Relaxed structures from a DFT study of B substituting for Si at the coincidence interface of tetragonal MoSi2(110) with bcc Ta(110)

They can include metastable forms and reference structures, such as a clean host or a free molecule. Learned potentials proposed many of the starting structures, and made any amorphous part.

A periodic cell (BMo36Si71Ta56), relaxed in r2SCAN with the first 32 atoms held:
164
Lattice="-4.5389 7.8367 0 -9.0132 -7.8367 0 0 0 23.0665" pbc="T T T"
Ta -7.262 -4.161 19.727
Ta -6.916 -1.426 19.727
Ta -9.531 -0.243 19.727
Ta -9.186 2.493 19.727
Ta -10.165 -5.786 19.816
Ta -9.807 -2.971 19.803
Ta -4.37 -2.616 19.803
Ta -12.435 -1.868 19.816
Ta -1.448 -0.834 19.837
Ta -4.012 0.199 19.816
Ta -12.077 0.948 19.803
Ta -6.64 1.302 19.803
Ta -3.717 3.084 19.837
Ta -6.282 4.118 19.816
Si -9.293 -4.247 22.044
Si -4.885 -1.34 22.044
Si -11.562 -0.328 22.044
Si -7.155 2.578 22.044
Si -7.066 -5.446 22.104
Si -4.842 -4.059 22.104
Mo -7.089 -2.794 22.148
Si -9.336 -1.528 22.104
Si -7.111 -0.141 22.104
Si -2.608 -0.109 22.122
Mo -9.358 1.125 22.148
Si -2.557 2.359 22.122
Si -4.878 3.809 22.122
Si -4.826 6.277 22.122
Mo -9.31 -6.772 22.207
Mo -11.579 -2.854 22.207
Mo -4.868 1.185 22.207
Mo -7.137 5.104 22.207
Si -8.198 -6.08 1.32
Mo -10.453 -4.771 1.323
Mo -5.949 -4.755 1.291
Si -8.201 -3.467 1.3
Si -10.467 -2.162 1.321
Si -5.966 -2.125 1.297
Mo -12.723 -0.853 1.323
Mo -8.219 -0.837 1.291
Mo -3.713 -0.82 1.322
Si -10.47 0.451 1.299
Si -5.969 0.488 1.322
Si -1.446 0.472 1.333
Si -8.235 1.793 1.297
Si -3.707 1.773 1.331
Mo -5.982 3.098 1.322
Si -8.238 4.406 1.321
Si -3.714 4.39 1.333
Si -5.977 5.692 1.332
Mo -9.322 -6.717 3.583
Si -7.056 -5.403 3.578
Si -9.339 -4.11 3.581
Si -4.831 -4.113 3.578
Mo -11.59 -2.797 3.585
Mo -7.08 -2.799 3.574
Si -9.325 -1.485 3.583
Si -4.819 -1.487 3.579
Si -11.609 -0.192 3.58
Si -7.101 -0.195 3.579
Si -2.581 -0.192 3.581
Mo -9.348 1.118 3.573
Mo -4.835 1.12 3.579
Si -7.088 2.43 3.579
Si -2.563 2.433 3.584
Si -4.849 3.725 3.582
Mo -7.104 5.038 3.578
Si -4.832 6.352 3.582
Si -8.201 -6.071 5.848
Mo -10.45 -4.757 5.835
Mo -5.938 -4.763 5.843
Si -8.187 -3.446 5.849
Mo -3.691 -0.852 5.826
Mo -12.719 -0.84 5.839
Si -10.453 0.47 5.846
Si -5.951 0.466 5.839
Si -1.424 0.474 5.844
Mo -5.97 3.085 5.827
Si -8.216 4.388 5.842
Si -3.692 4.39 5.847
Si -5.979 5.682 5.843
Si -10.468 -2.153 5.857
Si -5.959 -2.155 5.854
Mo -8.205 -0.84 5.853
Si -8.227 1.762 5.855
Si -3.709 1.765 5.854
Mo -4.798 1.142 8.019
Mo -9.298 -6.737 8.103
Si -7.055 -5.432 8.124
Si -9.328 -4.129 8.112
Si -4.812 -4.087 8.117
Mo -11.576 -2.809 8.11
Mo -7.073 -2.821 8.129
Si -9.309 -1.513 8.149
Si -4.826 -1.453 8.111
Si -11.588 -0.21 8.109
Si -2.559 -0.189 8.081
Mo -9.345 1.115 8.133
Si -7.058 2.415 8.107
Si -2.579 2.421 8.106
Si -4.828 3.72 8.091
Mo -7.102 5.047 8.092
Si -4.837 6.338 8.099
Si -7.057 -0.168 8.166
Mo -10.445 -4.837 10.296
Mo -5.932 -4.76 10.339
Si -5.939 -2.032 10.328
Mo -12.695 -0.911 10.296
Mo -3.682 -0.82 10.281
Si -1.422 0.392 10.346
Si -8.236 1.825 10.3
Mo -6.011 3.137 10.282
Si -8.147 -6.215 10.443
Si -8.168 -3.482 10.388
Si -10.404 -2.29 10.45
Mo -8.19 -0.837 10.372
Si -10.443 0.423 10.409
Si -3.867 1.753 10.364
Si -3.687 4.259 10.369
Si -8.289 4.518 10.429
Si -6.007 5.748 10.354
B -6.636 1.21 11.32
Ta -5.569 -0.567 12.582
Ta -2.597 1.121 12.634
Ta -4.855 5.047 12.645
Ta -9.055 -7.752 12.672
Ta -8.699 -4.932 12.682
Ta -11.311 -3.827 12.678
Ta -5.805 -3.342 12.72
Ta -2.898 -1.768 12.662
Ta -10.983 -1.021 12.705
Ta -5.13 2.196 12.749
Ta -7.795 3.229 12.662
Ta -8.444 -2.209 12.765
Ta -8.197 0.517 12.84
Ta -10.731 1.734 12.769
Ta -4.044 0.281 15.035
Ta -7.275 -4.177 15.083
Ta -9.861 -3.059 15.11
Ta -4.361 -2.511 15.059
Ta -6.936 -1.38 15.065
Ta -1.472 -0.831 15.081
Ta -9.574 -0.273 15.13
Ta -12.143 0.866 15.108
Ta -6.63 1.403 15.139
Ta -1.167 1.975 15.063
Ta -9.212 2.543 15.088
Ta -3.726 3.091 15.106
Ta -6.311 4.203 15.051
Ta -3.439 5.894 15.068
Ta -8.721 -5.015 17.389
Ta -5.788 -3.344 17.38
Ta -8.399 -2.231 17.395
Ta -2.897 -1.681 17.413
Ta -10.994 -1.1 17.397
Ta -5.483 -0.56 17.385
Ta -0.029 0.02 17.432
Ta -8.069 0.565 17.412
Ta -2.595 1.122 17.4
Ta -10.679 1.695 17.398
Ta -5.159 2.239 17.44
Ta -7.749 3.355 17.392
Ta -2.293 3.932 17.432
Ta -4.867 5.05 17.401

A periodic cell (BMo36Si71Ta56), relaxed in r2SCAN with the first 32 atoms held:
164
Lattice="-4.5389 7.8367 0 -9.0132 -7.8367 0 0 0 23.0665" pbc="T T T"
Ta -7.262 -4.161 19.727
Ta -6.916 -1.426 19.727
Ta -9.531 -0.243 19.727
Ta -9.186 2.493 19.727
Ta -10.165 -5.786 19.816
Ta -9.807 -2.971 19.803
Ta -4.37 -2.616 19.803
Ta -12.435 -1.868 19.816
Ta -1.448 -0.834 19.837
Ta -4.012 0.199 19.816
Ta -12.077 0.948 19.803
Ta -6.64 1.302 19.803
Ta -3.717 3.084 19.837
Ta -6.282 4.118 19.816
Si -9.293 -4.247 22.044
Si -4.885 -1.34 22.044
Si -11.562 -0.328 22.044
Si -7.155 2.578 22.044
Si -7.066 -5.446 22.104
Si -4.842 -4.059 22.104
Mo -7.089 -2.794 22.148
Si -9.336 -1.528 22.104
Si -7.111 -0.141 22.104
Si -2.608 -0.109 22.122
Mo -9.358 1.125 22.148
Si -2.557 2.359 22.122
Si -4.878 3.809 22.122
Si -4.826 6.277 22.122
Mo -9.31 -6.772 22.207
Mo -11.579 -2.854 22.207
Mo -4.868 1.185 22.207
Mo -7.137 5.104 22.207
Si -8.223 -6.091 1.323
Mo -10.48 -4.784 1.323
Mo -5.973 -4.766 1.29
Si -8.226 -3.478 1.293
Si -10.492 -2.173 1.323
Si -5.989 -2.136 1.301
Mo -12.749 -0.865 1.323
Mo -8.242 -0.848 1.289
Mo -3.738 -0.832 1.323
Si -10.495 0.441 1.294
Si -5.992 0.478 1.319
Si -1.471 0.46 1.331
Si -8.258 1.783 1.3
Si -3.732 1.761 1.337
Mo -6.007 3.086 1.322
Si -8.262 4.396 1.319
Si -3.74 4.378 1.329
Si -6.002 5.68 1.336
Mo -9.371 -6.739 3.583
Si -7.104 -5.423 3.574
Si -9.386 -4.131 3.581
Si -4.875 -4.132 3.578
Mo -11.641 -2.821 3.581
Mo -7.124 -2.819 3.567
Si -9.372 -1.506 3.572
Si -4.862 -1.507 3.582
Si -11.657 -0.213 3.577
Si -7.143 -0.214 3.576
Si -2.629 -0.216 3.589
Mo -9.393 1.099 3.566
Mo -4.879 1.098 3.586
Si -7.131 2.411 3.581
Si -2.611 2.41 3.584
Si -4.898 3.702 3.587
Mo -7.15 5.017 3.585
Si -4.881 6.329 3.581
Si -8.273 -6.102 5.844
Mo -10.527 -4.795 5.832
Mo -5.999 -4.798 5.827
Si -10.541 -2.187 5.837
Si -6.021 -2.182 5.839
Mo -12.796 -0.875 5.833
Mo -8.279 -0.862 5.825
Si -10.526 0.441 5.836
Si -1.498 0.438 5.849
Si -8.295 1.733 5.843
Mo -6.03 3.043 5.845
Si -3.764 4.355 5.847
Si -6.052 5.649 5.849
Si -8.255 -3.479 5.854
Mo -3.766 -0.876 5.852
Si -6.014 0.436 5.86
Si -3.781 1.727 5.858
Si -8.285 4.356 5.858
Mo -7.186 -2.856 8.03
Mo -9.402 -6.784 8.098
Si -7.149 -5.463 8.096
Si -9.397 -4.151 8.107
Si -4.926 -4.113 8.133
Mo -11.674 -2.861 8.095
Si -9.42 -1.557 8.074
Si -7.17 -0.252 8.129
Si -11.679 -0.243 8.093
Si -2.655 -0.25 8.135
Mo -9.432 1.087 8.095
Mo -4.918 1.087 8.139
Si -7.185 2.392 8.118
Si -2.64 2.381 8.102
Si -4.912 3.673 8.12
Mo -7.174 4.992 8.123
Si -4.922 6.299 8.09
Si -4.93 -1.538 8.155
Mo -10.48 -4.868 10.29
Mo -6.021 -4.833 10.31
Mo -12.786 -0.955 10.278
Mo -8.374 -0.841 10.261
Si -10.592 0.423 10.329
Mo -6.087 3.048 10.335
Si -8.22 -6.225 10.388
Si -8.133 -3.403 10.366
Si -10.449 -2.338 10.409
Mo -3.813 -0.855 10.357
Si -1.476 0.309 10.406
Si -6.086 0.465 10.415
Si -8.37 1.791 10.391
Si -3.774 1.755 10.382
Si -3.723 4.237 10.402
Si -8.418 4.455 10.38
Si -6.07 5.657 10.358
B -6.563 -1.257 11.4
Ta -8.538 -4.876 12.627
Ta -5.638 -3.191 12.552
Ta -10.838 -0.973 12.633
Ta -8.932 -7.667 12.661
Ta -11.2 -3.744 12.668
Ta -2.751 -1.653 12.714
Ta -7.801 0.585 12.706
Ta -2.489 1.225 12.682
Ta -10.468 1.75 12.689
Ta -5.016 2.343 12.73
Ta -7.674 3.344 12.711
Ta -4.781 5.127 12.658
Ta -8.259 -2.144 12.755
Ta -5.202 -0.423 12.926
Ta -7.159 -4.129 15.019
Ta -9.436 -0.215 15.047
Ta -10.056 -5.798 15.051
Ta -9.757 -3.01 15.09
Ta -4.268 -2.471 15.083
Ta -12.34 -1.875 15.055
Ta -1.351 -0.771 15.105
Ta -12.013 0.913 15.07
Ta -6.53 1.466 15.11
Ta -9.11 2.58 15.051
Ta -3.629 3.173 15.114
Ta -6.218 4.265 15.084
Ta -6.834 -1.336 15.15
Ta -3.89 0.371 15.165
Ta -8.971 -7.79 17.428
Ta -8.659 -4.986 17.371
Ta -11.248 -3.861 17.427
Ta -5.75 -3.32 17.388
Ta -8.355 -2.202 17.395
Ta -2.837 -1.66 17.442
Ta -10.931 -1.059 17.377
Ta -5.425 -0.537 17.423
Ta -8.013 0.596 17.4
Ta -2.519 1.164 17.423
Ta -10.619 1.721 17.368
Ta -5.112 2.275 17.448
Ta -7.71 3.381 17.375
Ta -4.804 5.08 17.411

A periodic cell (BMo36Si71Ta56), relaxed in r2SCAN with the first 32 atoms held:
164
Lattice="-4.5389 7.8367 0 -9.0132 -7.8367 0 0 0 23.0665" pbc="T T T"
Ta -7.262 -4.161 19.727
Ta -6.916 -1.426 19.727
Ta -9.531 -0.243 19.727
Ta -9.186 2.493 19.727
Ta -10.165 -5.786 19.816
Ta -9.807 -2.971 19.803
Ta -4.37 -2.616 19.803
Ta -12.435 -1.868 19.816
Ta -1.448 -0.834 19.837
Ta -4.012 0.199 19.816
Ta -12.077 0.948 19.803
Ta -6.64 1.302 19.803
Ta -3.717 3.084 19.837
Ta -6.282 4.118 19.816
Si -9.293 -4.247 22.044
Si -4.885 -1.34 22.044
Si -11.562 -0.328 22.044
Si -7.155 2.578 22.044
Si -7.066 -5.446 22.104
Si -4.842 -4.059 22.104
Mo -7.089 -2.794 22.148
Si -9.336 -1.528 22.104
Si -7.111 -0.141 22.104
Si -2.608 -0.109 22.122
Mo -9.358 1.125 22.148
Si -2.557 2.359 22.122
Si -4.878 3.809 22.122
Si -4.826 6.277 22.122
Mo -9.31 -6.772 22.207
Mo -11.579 -2.854 22.207
Mo -4.868 1.185 22.207
Mo -7.137 5.104 22.207
Si -8.206 -6.077 1.32
Mo -10.462 -4.769 1.323
Mo -5.956 -4.752 1.29
Si -8.209 -3.464 1.298
Si -10.475 -2.159 1.32
Si -5.974 -2.122 1.298
Mo -12.731 -0.85 1.322
Mo -8.226 -0.834 1.291
Mo -3.722 -0.817 1.323
Si -10.479 0.455 1.297
Si -5.977 0.491 1.321
Si -1.454 0.475 1.333
Si -8.243 1.796 1.297
Si -3.716 1.776 1.332
Mo -5.991 3.101 1.323
Si -8.246 4.41 1.32
Si -3.723 4.393 1.332
Si -5.985 5.695 1.331
Mo -9.337 -6.71 3.58
Si -7.074 -5.397 3.579
Si -9.355 -4.105 3.581
Si -4.848 -4.107 3.575
Mo -11.607 -2.792 3.579
Mo -7.093 -2.792 3.574
Si -9.341 -1.479 3.577
Si -4.832 -1.48 3.581
Si -11.625 -0.185 3.578
Si -7.116 -0.188 3.578
Si -2.596 -0.187 3.582
Mo -9.364 1.126 3.572
Mo -4.851 1.125 3.583
Si -7.102 2.437 3.578
Si -2.579 2.439 3.584
Si -4.866 3.73 3.581
Mo -7.121 5.044 3.581
Si -4.848 6.358 3.582
Mo -10.481 -4.742 5.832
Mo -5.959 -4.75 5.84
Si -8.208 -3.437 5.848
Si -10.492 -2.143 5.846
Mo -12.74 -0.842 5.829
Mo -8.231 -0.831 5.845
Mo -3.713 -0.829 5.841
Si -10.482 0.481 5.848
Si -5.967 0.479 5.845
Si -1.452 0.481 5.838
Si -8.256 1.77 5.848
Mo -5.987 3.084 5.833
Si -8.243 4.396 5.832
Si -3.714 4.399 5.84
Si -6 5.693 5.847
Si -8.224 -6.063 5.862
Si -5.982 -2.145 5.851
Si -3.728 1.774 5.856
Mo -9.309 -6.702 8.03
Si -7.091 -5.426 8.13
Si -9.347 -4.113 8.098
Si -4.851 -4.083 8.122
Mo -11.607 -2.803 8.1
Mo -7.092 -2.78 8.13
Si -9.356 -1.5 8.124
Si -4.838 -1.458 8.116
Si -11.632 -0.194 8.119
Si -7.116 -0.163 8.126
Si -2.561 -0.161 8.131
Mo -9.369 1.123 8.135
Mo -4.872 1.144 8.103
Si -7.123 2.445 8.098
Si -2.567 2.41 8.123
Si -4.844 3.726 8.082
Mo -7.135 5.046 8.082
Si -4.865 6.391 8.085
Si -6.007 5.658 10.204
Mo -10.445 -4.764 10.298
Mo -5.981 -4.755 10.338
Mo -12.776 -0.933 10.313
Mo -8.242 -0.83 10.341
Mo -3.703 -0.762 10.304
Si -3.687 1.823 10.347
Mo -6.012 3.122 10.28
Si -8.285 -6.257 10.422
Si -8.209 -3.484 10.365
Si -10.454 -2.283 10.421
Si -5.975 -2.091 10.385
Si -10.532 0.438 10.376
Si -6.01 0.606 10.435
Si -8.27 1.809 10.388
Si -3.708 4.289 10.362
Si -8.315 4.533 10.455
B -1.458 -0.522 11.245
Ta -2.557 1.082 12.628
Ta -4.872 5.093 12.625
Ta -8.666 -4.92 12.663
Ta -11.324 -3.827 12.678
Ta -8.404 -2.203 12.746
Ta -2.903 -1.79 12.716
Ta -10.928 -1.009 12.677
Ta -5.499 -0.665 12.682
Ta -10.643 1.715 12.75
Ta -5.134 2.171 12.657
Ta -7.772 3.256 12.688
Ta -8.967 -7.674 12.762
Ta -5.794 -3.39 12.761
Ta -8.028 0.529 12.763
Ta -7.258 -4.188 15.095
Ta -9.844 -3.056 15.091
Ta -4.343 -2.535 15.113
Ta -6.918 -1.396 15.091
Ta -1.443 -0.829 15.127
Ta -9.52 -0.275 15.095
Ta -4.013 0.275 15.052
Ta -12.092 0.868 15.122
Ta -6.594 1.394 15.093
Ta -1.149 1.979 15.061
Ta -9.181 2.523 15.097
Ta -3.717 3.081 15.065
Ta -6.278 4.201 15.052
Ta -3.416 5.894 15.053
Ta -8.71 -5.015 17.387
Ta -5.784 -3.352 17.395
Ta -8.396 -2.233 17.395
Ta -2.882 -1.686 17.439
Ta -10.976 -1.102 17.39
Ta -5.466 -0.566 17.387
Ta -0.01 0.019 17.44
Ta -8.046 0.563 17.395
Ta -2.582 1.124 17.408
Ta -10.657 1.686 17.397
Ta -5.148 2.236 17.419
Ta -7.734 3.349 17.387
Ta -2.284 3.932 17.418
Ta -4.851 5.044 17.401

A periodic cell (BMo36Si71Ta56), relaxed in r2SCAN with the first 32 atoms held:
164
Lattice="-4.5389 7.8367 0 -9.0132 -7.8367 0 0 0 23.0665" pbc="T T T"
Ta -7.262 -4.161 19.727
Ta -6.916 -1.426 19.727
Ta -9.531 -0.243 19.727
Ta -9.186 2.493 19.727
Ta -10.165 -5.786 19.816
Ta -9.807 -2.971 19.803
Ta -4.37 -2.616 19.803
Ta -12.435 -1.868 19.816
Ta -1.448 -0.834 19.837
Ta -4.012 0.199 19.816
Ta -12.077 0.948 19.803
Ta -6.64 1.302 19.803
Ta -3.717 3.084 19.837
Ta -6.282 4.118 19.816
Si -9.293 -4.247 22.044
Si -4.885 -1.34 22.044
Si -11.562 -0.328 22.044
Si -7.155 2.578 22.044
Si -7.066 -5.446 22.104
Si -4.842 -4.059 22.104
Mo -7.089 -2.794 22.148
Si -9.336 -1.528 22.104
Si -7.111 -0.141 22.104
Si -2.608 -0.109 22.122
Mo -9.358 1.125 22.148
Si -2.557 2.359 22.122
Si -4.878 3.809 22.122
Si -4.826 6.277 22.122
Mo -9.31 -6.772 22.207
Mo -11.579 -2.854 22.207
Mo -4.868 1.185 22.207
Mo -7.137 5.104 22.207
Si -8.202 -6.077 1.322
Mo -10.457 -4.769 1.325
Mo -5.952 -4.753 1.293
Si -8.202 -3.463 1.307
Si -10.47 -2.16 1.322
Si -5.969 -2.122 1.302
Mo -12.727 -0.851 1.325
Mo -8.222 -0.834 1.293
Mo -3.717 -0.818 1.328
Si -10.474 0.454 1.3
Si -5.973 0.49 1.324
Si -1.45 0.474 1.336
Si -8.239 1.795 1.3
Si -3.712 1.775 1.334
Mo -5.986 3.1 1.325
Si -8.243 4.41 1.324
Si -3.719 4.392 1.334
Si -5.982 5.694 1.334
Mo -9.33 -6.713 3.588
Si -7.062 -5.395 3.583
Si -9.345 -4.105 3.583
Si -4.841 -4.103 3.585
Mo -11.599 -2.793 3.586
Mo -7.084 -2.793 3.58
Si -9.33 -1.48 3.583
Si -4.829 -1.484 3.596
Si -11.616 -0.187 3.581
Si -7.105 -0.193 3.586
Si -2.592 -0.191 3.594
Mo -9.355 1.125 3.576
Mo -4.842 1.125 3.588
Si -7.096 2.435 3.581
Si -2.57 2.437 3.584
Si -4.858 3.729 3.583
Mo -7.112 5.043 3.588
Si -4.84 6.356 3.584
Si -8.211 -6.062 5.849
Mo -10.464 -4.753 5.84
Mo -5.948 -4.751 5.848
Si -8.188 -3.434 5.845
Si -10.478 -2.147 5.849
Mo -12.733 -0.835 5.839
Mo -8.216 -0.835 5.849
Si -3.723 1.765 5.848
Mo -5.975 3.083 5.839
Si -3.704 4.397 5.846
Si -5.997 5.689 5.848
Si -5.937 -2.128 5.943
Mo -3.717 -0.84 5.859
Si -10.463 0.481 5.852
Si -5.958 0.473 5.851
Si -1.439 0.477 5.851
Si -8.241 1.77 5.856
Si -8.23 4.397 5.85
Mo -9.318 -6.727 8.101
Si -7.056 -5.426 8.12
Si -9.326 -4.116 8.105
Si -4.839 -3.993 8.121
Mo -11.591 -2.811 8.101
Mo -7.09 -2.797 8.127
Si -9.331 -1.497 8.124
B -4.729 -1.402 8.113
Si -11.601 -0.199 8.104
Si -7.029 -0.215 8.122
Si -2.611 -0.207 8.078
Mo -9.348 1.122 8.13
Mo -4.847 1.117 8.098
Si -7.109 2.446 8.098
Si -2.582 2.427 8.092
Si -4.847 3.73 8.087
Mo -7.138 5.069 8.097
Si -4.861 6.355 8.09
Mo -3.744 -0.782 10.239
Mo -10.438 -4.817 10.285
Mo -5.942 -4.754 10.325
Si -5.919 -2.082 10.258
Mo -12.711 -0.898 10.283
Mo -8.204 -0.842 10.334
Mo -5.998 3.146 10.275
Si -8.151 -6.204 10.438
Si -8.174 -3.481 10.392
Si -10.415 -2.289 10.443
Si -10.454 0.431 10.384
Si -1.429 0.394 10.353
Si -6.017 0.62 10.426
Si -8.236 1.818 10.363
Si -3.743 1.844 10.36
Si -3.688 4.316 10.361
Si -8.284 4.536 10.432
Si -6.017 5.769 10.354
Ta -2.59 1.121 12.643
Ta -4.86 5.042 12.645
Ta -9.04 -7.744 12.668
Ta -8.685 -4.928 12.682
Ta -11.308 -3.826 12.673
Ta -5.811 -3.369 12.718
Ta -2.888 -1.76 12.656
Ta -10.957 -1.008 12.682
Ta -5.515 -0.659 12.657
Ta -8.065 0.536 12.744
Ta -5.159 2.153 12.665
Ta -7.794 3.263 12.672
Ta -8.42 -2.195 12.762
Ta -10.678 1.726 12.755
Ta -4.024 0.273 15.048
Ta -7.267 -4.187 15.083
Ta -9.851 -3.057 15.1
Ta -4.345 -2.527 15.083
Ta -6.924 -1.391 15.081
Ta -1.457 -0.835 15.08
Ta -9.537 -0.27 15.088
Ta -12.12 0.863 15.096
Ta -6.613 1.391 15.091
Ta -1.157 1.974 15.058
Ta -9.195 2.529 15.084
Ta -3.726 3.082 15.082
Ta -6.295 4.193 15.051
Ta -3.428 5.893 15.057
Ta -8.712 -5.018 17.385
Ta -5.786 -3.352 17.388
Ta -8.398 -2.232 17.392
Ta -2.885 -1.684 17.423
Ta -10.982 -1.099 17.386
Ta -5.472 -0.569 17.381
Ta -0.019 0.016 17.425
Ta -8.055 0.565 17.392
Ta -2.587 1.124 17.398
Ta -10.667 1.687 17.391
Ta -5.155 2.233 17.424
Ta -7.743 3.351 17.382
Ta -2.288 3.933 17.426
Ta -4.857 5.043 17.398

A periodic cell (BMo36Si71Ta56), relaxed in r2SCAN with the first 32 atoms held:
164
Lattice="-4.5389 7.8367 0 -9.0132 -7.8367 0 0 0 23.0665" pbc="T T T"
Ta -7.262 -4.161 19.727
Ta -6.916 -1.426 19.727
Ta -9.531 -0.243 19.727
Ta -9.186 2.493 19.727
Ta -10.165 -5.786 19.816
Ta -9.807 -2.971 19.803
Ta -4.37 -2.616 19.803
Ta -12.435 -1.868 19.816
Ta -1.448 -0.834 19.837
Ta -4.012 0.199 19.816
Ta -12.077 0.948 19.803
Ta -6.64 1.302 19.803
Ta -3.717 3.084 19.837
Ta -6.282 4.118 19.816
Si -9.293 -4.247 22.044
Si -4.885 -1.34 22.044
Si -11.562 -0.328 22.044
Si -7.155 2.578 22.044
Si -7.066 -5.446 22.104
Si -4.842 -4.059 22.104
Mo -7.089 -2.794 22.148
Si -9.336 -1.528 22.104
Si -7.111 -0.141 22.104
Si -2.608 -0.109 22.122
Mo -9.358 1.125 22.148
Si -2.557 2.359 22.122
Si -4.878 3.809 22.122
Si -4.826 6.277 22.122
Mo -9.31 -6.772 22.207
Mo -11.579 -2.854 22.207
Mo -4.868 1.185 22.207
Mo -7.137 5.104 22.207
Si -8.207 -6.078 1.322
Mo -10.463 -4.769 1.328
Mo -5.957 -4.753 1.293
Si -8.21 -3.465 1.301
Si -10.475 -2.16 1.322
Si -5.974 -2.122 1.3
Mo -12.731 -0.851 1.325
Mo -8.225 -0.834 1.293
Mo -3.72 -0.818 1.325
Si -10.478 0.454 1.298
Si -5.973 0.493 1.329
Si -1.455 0.475 1.335
Si -8.242 1.796 1.299
Si -3.715 1.776 1.337
Mo -5.99 3.101 1.325
Si -8.246 4.409 1.322
Si -3.723 4.391 1.335
Si -5.986 5.694 1.335
Mo -9.338 -6.711 3.588
Si -7.073 -5.398 3.579
Si -9.359 -4.107 3.589
Si -4.846 -4.107 3.58
Mo -11.606 -2.794 3.587
Mo -7.095 -2.794 3.578
Si -9.341 -1.481 3.579
Si -4.831 -1.479 3.584
Si -11.625 -0.187 3.58
Si -7.114 -0.189 3.581
Si -2.599 -0.184 3.59
Mo -9.363 1.125 3.575
Mo -4.848 1.126 3.591
Si -7.099 2.436 3.584
Si -2.582 2.436 3.599
Si -4.863 3.725 3.589
Mo -7.12 5.043 3.586
Si -4.85 6.355 3.584
Si -8.229 -6.063 5.85
Mo -5.962 -4.753 5.847
Si -10.495 -2.151 5.85
Mo -12.745 -0.834 5.838
Mo -8.233 -0.836 5.847
Mo -3.716 -0.832 5.842
Si -10.479 0.479 5.847
Si -5.961 0.482 5.844
Si -1.449 0.481 5.849
Si -8.251 1.769 5.849
Mo -5.984 3.083 5.841
Si -3.717 4.396 5.845
Mo -10.487 -4.759 5.86
Si -8.213 -3.442 5.854
Si -5.983 -2.147 5.851
Si -3.695 1.791 5.943
Si -8.236 4.397 5.851
Si -6.003 5.688 5.854
Mo -9.35 -6.72 8.098
Si -7.091 -5.423 8.121
Si -9.389 -4.139 8.088
Si -4.845 -4.081 8.125
Mo -11.606 -2.837 8.093
Mo -7.097 -2.794 8.129
Si -9.355 -1.516 8.12
Si -4.839 -1.473 8.102
Si -11.624 -0.202 8.097
Si -7.11 -0.162 8.123
Si -2.595 -0.103 8.094
Mo -9.37 1.123 8.128
Mo -4.868 1.133 8.103
Si -7.113 2.458 8.099
B -2.505 2.517 8.08
Si -4.777 3.674 8.092
Mo -7.129 5.059 8.104
Si -4.87 6.347 8.089
Mo -10.477 -4.826 10.236
Mo -5.971 -4.752 10.336
Mo -12.722 -0.899 10.276
Mo -8.24 -0.836 10.333
Mo -3.744 -0.769 10.284
Si -3.72 1.857 10.269
Mo -6.011 3.144 10.277
Si -8.177 -6.207 10.429
Si -8.232 -3.494 10.363
Si -10.441 -2.299 10.427
Si -5.996 -2.101 10.384
Si -10.488 0.431 10.373
Si -1.426 0.395 10.354
Si -6.024 0.619 10.438
Si -8.26 1.817 10.381
Si -3.697 4.307 10.365
Si -8.299 4.537 10.438
Si -6.019 5.763 10.353
Ta -2.578 1.136 12.628
Ta -5.128 2.161 12.647
Ta -4.846 5.046 12.642
Ta -9.027 -7.742 12.665
Ta -8.664 -4.929 12.667
Ta -11.283 -3.822 12.656
Ta -8.374 -2.205 12.748
Ta -2.871 -1.755 12.669
Ta -10.928 -1.012 12.672
Ta -5.493 -0.656 12.68
Ta -7.757 3.26 12.678
Ta -5.763 -3.388 12.758
Ta -8.039 0.53 12.755
Ta -10.652 1.715 12.752
Ta -10.156 -5.86 15.047
Ta -7.253 -4.193 15.085
Ta -9.836 -3.058 15.092
Ta -4.326 -2.527 15.096
Ta -12.425 -1.942 15.052
Ta -6.909 -1.394 15.088
Ta -1.441 -0.832 15.08
Ta -9.523 -0.274 15.086
Ta -4.007 0.279 15.05
Ta -12.107 0.86 15.093
Ta -6.593 1.392 15.091
Ta -9.177 2.523 15.088
Ta -3.708 3.087 15.074
Ta -6.275 4.195 15.055
Ta -8.706 -5.017 17.383
Ta -5.779 -3.352 17.392
Ta -8.391 -2.232 17.392
Ta -2.877 -1.683 17.425
Ta -10.975 -1.099 17.384
Ta -5.466 -0.567 17.384
Ta -0.012 0.017 17.424
Ta -8.049 0.565 17.392
Ta -2.579 1.127 17.395
Ta -10.661 1.686 17.392
Ta -5.146 2.235 17.423
Ta -7.734 3.35 17.385
Ta -2.28 3.935 17.423
Ta -4.847 5.044 17.397
